We ran PBE+U on cubic CoSe2 and found that its magnetic moment per atom is 0.3 μB per atom.